Computed values

Ti2Os2Be [I4/mmm, No. 139] was studied in r²SCAN+rVV10, where its theoretical density equals 11.67 g/cm^3, its E_compound − E_competing phases equals 426 meV per atom, its atomization energy per atom equals 6.49 eV atom⁻¹ and its electronic DOS g(EF) equals 0.72 per eV per atom. Within DFT-HSE06, YCuZnP2 [P3m1, No. 156] is found to have a calculated minimum direct band gap of 1.38 eV. RbNbO3 [Pm-3m, No. 221] was studied in DFT-r2SCAN, where its bulk modulus K equals 191 GPa. Within DFT-HSE06, K4BeN2 [R-3m, No. 166] is found to have a ΔHf of 0.1 eV atom⁻¹. Within DFT-r2SCAN, U2TaC3 [P-3m1, No. 164] is found to have a calculated band gap of 0.0 eV. Within DFT-r2SCAN, NaBC4N4 [Fd-3m, No. 227] is found to have a volume of 20 Å³ per atom. Within DFT-PBE, CoB [I4_1/amd, No. 141] is found to have a G-modulus of 137.2 GPa and a Young modulus of 357 GPa. Li4CuTeO6 [C2/m, No. 12] was studied in DFT-r2SCAN, where its volume equals 9 Å³ per atom. CdAl4Sb4S [R3m] was studied in DFT-HSE06, where its calculated band gap equals 1.4 eV. Within a learned potential, on a structure that the potential relaxed and DFT didn't, LiIr2Ge [Fm-3m, No. 225] is found to have a MLIP-relaxed volume (no DFT relaxation) of 12.59 Å³ per atom, a MLIP formation energy (MLIP-relaxed structure, no DFT relaxation) of -0.404 eV atom⁻¹ and a MLP-predicted formation energy with respect to competing phases for a structure relaxed by the MLP only, without DFT of -75 meV per atom. Within a learned potential, Co2AlSi2 [P-3m1, No. 164] (pair: Al Si) is found to have an energy change ΔE for the most favourable interchange of two atoms with a machine-learned force field of -0.02 eV and an E(lowest other small-cell ordering) − E(this ordering) by MLIP of -27 meV per atom. RbNaBe2Sb2 [P-3m1, No. 164] was studied in DFT-r2SCAN, where its volume equals 26 Å³ per atom. Within RPBE, Sr2ThO4 [Pbam, No. 55] (compare: mixture) is found to have a RPBE equilibrium volume of 17.92 Å³ per atom and a formation energy computed using the RPBE functional of -3.045 eV atom⁻¹. TaWSe4 [Pm, No. 6] was studied in r²SCAN+rVV10, where its theoretical density equals 8.83 g/cm^3, its E_compound − E_competing phases equals 0 meV per atom, its atomization energy per atom equals 5.37 eV atom⁻¹ and its electronic DOS g(EF) equals 0.08 per eV per atom. In experiments on W0.50Ta0.50Se2 (alloy, CdCl2 type, R-3m), the density is 8.999 g/cm³ (powder, X-ray density). Within DFT-r2SCAN, GdRhO3 [Cmcm, No. 63] is found to have a theoretical density of 8.95 g/cm^3, an E_compound − E_competing phases of 32 meV per atom and an atomization energy per atom of 5.95 eV atom⁻¹. Within DFT-PBE, MoNi4Pd4 [I4/mmm] is found to have a theoretical density of 10.43 g/cm^3, an E_compound − E_competing phases of -8 meV per atom, an atomization energy per atom of 4.53 eV atom⁻¹ and an electronic DOS g(EF) of 1.06 per eV per atom. Within DFT-r2SCAN, Bi3O4Cl [P4/mmm, No. 123] is found to have a total magnetic moment per atom of 0.0 μB/atom. AgCuF6 [R-3] was studied in DFT-PBE, where its volume equals 14 Å³ per atom. Within r²SCAN+U, LaCrSbO6 [P2/c, No. 13] is found to have a volume of 13 Å³ per atom. Within r²SCAN0, cubic MgZrF6 is found to have a calculated minimum direct band gap of 10.57 eV, a theoretical density of 3.05 g/cm^3 and an E_compound − E_competing phases of -3 meV per atom. cubic Na3SbSe4 was studied in r²SCAN+rVV10, where its decomposition energy for Se(s) loss equals 0.09 eV per Se atom and its weight loss as selenium in the first decomposition step equals 15.6 %. Within r²SCAN+rVV10, ZnNiS2 [Pc] is found to have a ΔHf of -0.6 eV atom⁻¹. Within r²SCAN+rVV10, TiZn [P4/mmm] is found to have a theoretical density of 6.19 g/cm^3, an atomization energy per atom of 3.56 eV atom⁻¹ and an electronic DOS g(EF) of 0.475 per eV per atom. Ca2BeF6 [C2/c, No. 15] was studied in DFT-PBE, where its theoretical density equals 3.08 g/cm^3, its E_compound − E_competing phases equals 18 meV per atom and its atomization energy per atom equals 5.29 eV atom⁻¹. Within DFT-r2SCAN, BaCo2Se2 [I4/mmm] is found to have a theoretical density of 6.66 g/cm^3 and an atomization energy per atom of 4.11 eV atom⁻¹. Within DFT-HSE06, AcCoO3 [Imma, No. 74] is found to have a highest magnetic moment on any atom of 3.02 Bohr magnetons and a magnetic polarization J of 0.00 T. Ba2MnO4 [I4/mmm, No. 139] was studied in r²SCAN+rVV10, where its highest magnetic moment on any atom equals 2.46 Bohr magnetons, its magnetic polarization J equals 0.00 T and its E(lowest non-FM order) − E(FM) equals -50 meV per magnetic atom. In3Ta5O17 [P-1, No. 2] was studied in DFT-r2SCAN, where its theoretical density equals 8.35 g/cm^3, its E_compound − E_competing phases equals 12 meV per atom and its atomization energy per atom equals 6.56 eV atom⁻¹. CaMoO4 [Cmcm] was studied in DFT-r2SCAN, where its G-modulus equals 23 GPa and its Young modulus equals 59 GPa. When CaMoO4 (I41/a) is measured, the shear modulus is 39.84 GPa (293 K, Hill average from single-crystal elastic constants) and the Young's modulus is 103 GPa. Within r²SCAN+U, Be2CoMnO4 [Pc, No. 7] is found to have a volume of 9 Å³ per atom. KNaSiF6 [P4_2/mmc, No. 131] was studied in DFT-r2SCAN, where its theoretical density equals 2.72 g/cm^3 and its atomization energy per atom equals 4.68 eV atom⁻¹. Within r²SCAN+rVV10, Tl2Cd3Te4 [P-3m1] is found to have a bulk modulus K of 29 GPa.